Simulation summary

Sr2Pt3Sn4Ge in P-4m2 | r2SCAN | real part of the dielectric constant at a wavelength of 633 nm -6.5 | absorptive part ε2 of the complex permittivity for 633 nm light 15
La3Ru2Zn in P4/mmm | r2SCAN | real part of the dielectric constant at a wavelength of 633 nm 0.57 | absorptive part ε2 of the complex permittivity for 633 nm light 24
Mg4Zn2Al in R-3m | r2SCAN | real part of the dielectric constant at a wavelength of 633 nm -28 | absorptive part ε2 of the complex permittivity for 633 nm light 23
MgMnGa2 in P4/mmm | r2SCAN | real part of the dielectric constant at a wavelength of 633 nm -7.7 | absorptive part ε2 of the complex permittivity for 633 nm light 29
La2BeSb4 in P-4m2 | r2SCAN+rVV10 | real part of the dielectric constant at a wavelength of 633 nm 5.1 | absorptive part ε2 of the complex permittivity for 633 nm light 13
HfNi5P4 in Immm | r2SCAN | real part of the dielectric constant at a wavelength of 633 nm 2.0 | absorptive part ε2 of the complex permittivity for 633 nm light 17
Ti2Ta in P6/mmm | r2SCAN | real part of the dielectric constant at a wavelength of 633 nm 2.2 | absorptive part ε2 of the complex permittivity for 633 nm light 34
TaRh2Ir8 in C2/m | r2SCAN | real part of the dielectric constant at a wavelength of 633 nm -21 | absorptive part ε2 of the complex permittivity for 633 nm light 37
Bi4Pd6O19 in I23 | r2SCAN | real part of the dielectric constant at a wavelength of 633 nm 13 | absorptive part ε2 of the complex permittivity for 633 nm light 4.8
Mg2Pt3Zn in Cmmm | r2SCAN | real part of the dielectric constant at a wavelength of 633 nm -8.2 | absorptive part ε2 of the complex permittivity for 633 nm light 16
SrNiSi3 in I4mm | r2SCAN | real part of the dielectric constant at a wavelength of 633 nm 3.5 | absorptive part ε2 of the complex permittivity for 633 nm light 15
Ti2RhGa in P4/mmm | r2SCAN | real part of the dielectric constant at a wavelength of 633 nm -2.4 | absorptive part ε2 of the complex permittivity for 633 nm light 18
HfFe4Sb in F-43m | r2SCAN | real part of the dielectric constant at a wavelength of 633 nm 5.9 | absorptive part ε2 of the complex permittivity for 633 nm light 28
Pt15CuZn4 in P4/mmm | r2SCAN | real part of the dielectric constant at a wavelength of 633 nm -12 | absorptive part ε2 of the complex permittivity for 633 nm light 22
Zn2InGa6 in P4/mmm | r2SCAN | real part of the dielectric constant at a wavelength of 633 nm -53 | absorptive part ε2 of the complex permittivity for 633 nm light 24
Ti3CrIn2C2 in P3m1 | r2SCAN | real part of the dielectric constant at a wavelength of 633 nm 6.1 | absorptive part ε2 of the complex permittivity for 633 nm light 23
Hf3Co2Rh in P4/mmm | r2SCAN | real part of the dielectric constant at a wavelength of 633 nm 5.5 | absorptive part ε2 of the complex permittivity for 633 nm light 13
LaCoSi2 in R-3m | r2SCAN | real part of the dielectric constant at a wavelength of 633 nm 5.9 | absorptive part ε2 of the complex permittivity for 633 nm light 12
Nb2MoRh in P4/mmm | r2SCAN | real part of the dielectric constant at a wavelength of 633 nm -14 | absorptive part ε2 of the complex permittivity for 633 nm light 40
Ca2Ni4GeP3 in P-4m2 | r2SCAN | real part of the dielectric constant at a wavelength of 633 nm -4.1 | absorptive part ε2 of the complex permittivity for 633 nm light 11
MgPtTe in F-43m | r2SCAN | real part of the dielectric constant at a wavelength of 633 nm 9.7 | absorptive part ε2 of the complex permittivity for 633 nm light 8.8
Y3RhTe in P2_1/m | r2SCAN+rVV10 | real part of the dielectric constant at a wavelength of 633 nm 2.1 | absorptive part ε2 of the complex permittivity for 633 nm light 9.2
BaPdAu2 in R-3m | r2SCAN | real part of the dielectric constant at a wavelength of 633 nm -1.6 | absorptive part ε2 of the complex permittivity for 633 nm light 11
K2RhBr2Cl4 in I4/mmm | r2SCAN+rVV10 | real part of the dielectric constant at a wavelength of 633 nm 4.7 | absorptive part ε2 of the complex permittivity for 633 nm light 0.28
Sr3PtAg in Cmmm | r2SCAN | real part of the dielectric constant at a wavelength of 633 nm -5.9 | absorptive part ε2 of the complex permittivity for 633 nm light 9.5
Y3Ni2Ga9 in Immm | r2SCAN | real part of the dielectric constant at a wavelength of 633 nm 5.6 | absorptive part ε2 of the complex permittivity for 633 nm light 25
CuIn in Cmcm | r2SCAN | real part of the dielectric constant at a wavelength of 633 nm -11 | absorptive part ε2 of the complex permittivity for 633 nm light 18
Au2Zn2In in P4/mbm | r2SCAN | real part of the dielectric constant at a wavelength of 633 nm -29 | absorptive part ε2 of the complex permittivity for 633 nm light 22
MgMnCo2C in P4/mmm | r2SCAN | real part of the dielectric constant at a wavelength of 633 nm 5.3 | absorptive part ε2 of the complex permittivity for 633 nm light 19
U6Ni in I4/mcm | r2SCAN | real part of the dielectric constant at a wavelength of 633 nm -13 | absorptive part ε2 of the complex permittivity for 633 nm light 41
Ag3Bi in P63/mmc | r2SCAN | real part of the dielectric constant at a wavelength of 633 nm -10 | absorptive part ε2 of the complex permittivity for 633 nm light 20
Au6ZnIn in Fmmm | r2SCAN | real part of the dielectric constant at a wavelength of 633 nm -16 | absorptive part ε2 of the complex permittivity for 633 nm light 7.3